{"compound": "amorphous phase of InGaZnO₄ (3 K/ps quench)", "system": "In atom (bonded to 6 O; 3.89 Å from the defect) at interstitial H (charge -1; as H on metal; nearest metals Zn at 1.5 Å, Ga at 2.5 Å, Ga at 2.7 Å, In at 2.9 Å and Ga at 3.0 Å)", "method": "LAK on r²SCAN geometries", "remark": "such values missed their lab check, which had only other elements; a learned potential made the glass; usually not the lowest form at this charge; includes a lasting rearrangement of the glass", "¹¹⁵In quadrupole coupling C_Q (eQV_zz/h) [MHz]": 205}